First-principles data

crystal & space group & system & functional & remark & result \\
\hline
cubic AlNi & Pm-3m & fully relaxed (110)[001] shear deformation & r²SCAN & past the first instability in r2SCAN & strain energy (at 21% shear strain) 178.8 meV/atom; strain energy (at 24.5% shear strain) 226.8 meV/atom; strain energy (at 28% shear strain) 274.6 meV/atom; strain energy (at 31.5% shear strain) 321.9 meV/atom \\
cubic Ge & Fd-3m & isotropic in-plane tensile strain, (111) orientation, out-of-plane lattice spacing optimized & r²SCAN & - & strain energy (at 0.8% biaxial strain) 1.7 meV/atom; strain energy (at 2% biaxial strain) 9.8 meV/atom; strain energy (at 4% biaxial strain) 36.6 meV/atom; strain energy (at 6% biaxial strain) 77.1 meV/atom; strain energy (at 8% biaxial strain) 128.7 meV/atom; strain energy (at 10% biaxial strain) 189.8 meV/atom \\
CoSi2 & Fm-3m & fluorite-type structure, in tension along [210], other stresses relaxed & r²SCAN & past the first instability in r2SCAN & strain energy (at 27.5% tensile strain) 355.5 meV/atom; strain energy (at 30% tensile strain) 409.7 meV/atom; strain energy (at 32.5% tensile strain) 464.9 meV/atom; strain energy (at 35% tensile strain) 520.5 meV/atom; strain energy (at 37.5% tensile strain) 575.7 meV/atom; strain energy (at 40% tensile strain) 629.7 meV/atom \\
hexagonal TaN & P-6m2 & WC-type phase, under pure shear stress on (10-11) along [-12-10] & r²SCAN & - & strain energy (at 21% shear strain) 291.7 meV/atom \\
hexagonal Ru & P6$_3$/mmc & compression ∥ [10-10], all other σ$_{ij}$ = 0 & r²SCAN & past the first instability in r2SCAN & strain energy (at 11% compressive strain) 321.0 meV/atom; strain energy (at 12% compressive strain) 382.0 meV/atom; strain energy (at 12.2% compressive strain) 397.4 meV/atom; strain energy (at 12.5% compressive strain) 412.6 meV/atom; strain energy (at 12.8% compressive strain) 427.6 meV/atom \\
cubic Al$_2$Pt & Fm-3m & cubic fluorite, shear plane (001), shear direction [100], all other σ$_{ij}$ = 0 & r²SCAN & - & strain energy (at 1.4% shear strain) 0.5 meV/atom; strain energy (at 3.5% shear strain) 3.3 meV/atom; strain energy (at 7% shear strain) 12.2 meV/atom; strain energy (at 8.8% shear strain) 18.1 meV/atom \\
C & Fd-3m & in biaxial tension in (111), equal strains in the plane, free along its normal & r²SCAN & - & strain energy (at 12% biaxial strain) 481.2 meV/atom; strain energy (at 14% biaxial strain) 622.9 meV/atom; strain energy (at 16% biaxial strain) 773.7 meV/atom; strain energy (at 18% biaxial strain) 931.3 meV/atom; strain energy (at 20% biaxial strain) 1093.5 meV/atom; strain energy (at 22% biaxial strain) 1258.2 meV/atom \\
GaN & P63mc & ordered alloy with In on 1 of 6 Ga sites, wurtzite structure, neutral Ga5InN6 cell of symmetry P31m, in shear on (10-10) along [-12-10], other stresses relaxed & r²SCAN & - & strain energy (at 1.4% shear strain) 0.8 meV/atom; strain energy (at 3.5% shear strain) 4.6 meV/atom; strain energy (at 7% shear strain) 18.3 meV/atom; strain energy (at 10.5% shear strain) 40.5 meV/atom; strain energy (at 14% shear strain) 70.3 meV/atom; strain energy (at 17.5% shear strain) 106.9 meV/atom \\
Si & Fd-3m & ordered alloy with Bi on 1 of 16 Si sites, neutral Si15Bi cell of symmetry F-43m, in tension along [111], other stresses relaxed & r²SCAN & - & strain energy (at 15% tensile strain) 180.7 meV/atom; strain energy (at 16% tensile strain) 201.5 meV/atom; strain energy (at 17.5% tensile strain) 230.1 meV/atom; strain energy (at 20% tensile strain) 278.1 meV/atom \\
hexagonal AlN & P6$_3$mc & wurtzite phase, strained uniaxially along the (11-20) normal, zero transverse strain & r²SCAN & past the first instability in r2SCAN & strain energy (at 24% tensile strain) 512.8 meV/atom; strain energy (at 27% tensile strain) 612.8 meV/atom; strain energy (at 30% tensile strain) 713.4 meV/atom; strain energy (at 33% tensile strain) 812.9 meV/atom; strain energy (at 36% tensile strain) 910.2 meV/atom \\
tetragonal WSi$_2$ & I4/mmm & C11b-type, [001] compression, transverse and shear stresses relaxed & r²SCAN & - & strain energy (at 0.8% compressive strain) 1.5 meV/atom; strain energy (at 2% compressive strain) 9.8 meV/atom; strain energy (at 4% compressive strain) 41.7 meV/atom; strain energy (at 6% compressive strain) 99.8 meV/atom; strain energy (at 8% compressive strain) 188.6 meV/atom; strain energy (at 10% compressive strain) 313.3 meV/atom \\
hexagonal SiC & P6$_3$mc & 4H polytype, [10-10] uniaxial compression, all other stress components zero & r²SCAN & - & strain energy (at 19% compressive strain) 608.0 meV/atom; strain energy (at 20% compressive strain) 660.0 meV/atom \\
HfO2 & P21/c & baddeleyite structure, axes a < b < c, β = 100°, in uniaxial strain normal to (010), lateral lattice held & r²SCAN & - & strain energy (at 1.2% tensile strain) 2.2 meV/atom; strain energy (at 3% tensile strain) 13.6 meV/atom; strain energy (at 6% tensile strain) 50.7 meV/atom; strain energy (at 7.5% tensile strain) 75.6 meV/atom; strain energy (at 8.5% tensile strain) 93.6 meV/atom; strain energy (at 9% tensile strain) 102.4 meV/atom \\
orthorhombic NiSi & Pnma & MnP structure with b < a < c, sheared on the (101) plane in the [010] direction, remaining stresses relaxed to zero & r²SCAN & past the peak, where the crystal may have given way & strain energy (at 11.8% shear strain) 65.1 meV/atom \\
cubic NbN & Fm-3m & fully relaxed (001)[110] shear deformation & r²SCAN & in r2SCAN the structure is unstable, or nearly so, even before it's strained & strain energy (at 38.5% shear strain) 334.2 meV/atom; strain energy (at 42% shear strain) 405.6 meV/atom; strain energy (at 43.7% shear strain) 440.2 meV/atom; strain energy (at 45.5% shear strain) 478.8 meV/atom \\
MgO & Fm-3m & in tension along [110], other stresses relaxed & r²SCAN & past the first instability in r2SCAN & strain energy (at 17.5% tensile strain) 196.7 meV/atom; strain energy (at 20% tensile strain) 242.4 meV/atom; strain energy (at 22.5% tensile strain) 289.6 meV/atom; strain energy (at 25% tensile strain) 337.6 meV/atom; strain energy (at 27.5% tensile strain) 386.0 meV/atom; strain energy (at 30% tensile strain) 434.3 meV/atom \\